First-principles data

rev-vdW-DF2 predicts that the reaction Zr(CH3)2Cp2* → Zr(CH3)Cp2* + CH3* on Si-terminated ZrSi2(021) (axes c < a < b) (remark: this method missed its lab check; the saddle is mainly another motion than the bond's breaking) has an activation energy from the adsorbed reactant of 0.62 eV and a transition-state energy relative to the gas-phase reactant of -0.61 eV.
r2SCAN+rVV10//rev-vdW-DF2 gives the H-loss step CH3C(O)CHCCH* → CH2C(O)CHCCH* + H* on the ScSi(010) slab (Sc/Si-terminated, bulk cell edges c < a < b) (remark: the same calculation in rev-vdW-DF2 missed its lab check) an activation energy from the adsorbed reactant of 1.10 eV.
r2SCAN+rVV10//rev-vdW-DF2 gives H loss from cyclo[CH2CH2CH2CH2CH]* to the surface, giving cyclo[CH2CH2CH2CHCH]* + H*, on Cu(111) (remark: the same calculation in rev-vdW-DF2 missed its lab check) an activation energy from the adsorbed reactant of 0.46 eV.
r2SCAN+rVV10//rev-vdW-DF2 predicts that SiF2* dissociation to SiF* + F* over Si-terminated HfSi(210) (lattice constants b < c < a) (remark: the same calculation in rev-vdW-DF2 missed its lab check) has an activation energy from the adsorbed reactant of 0.32 eV and a transition-state energy relative to the gas-phase reactant of -1.91 eV.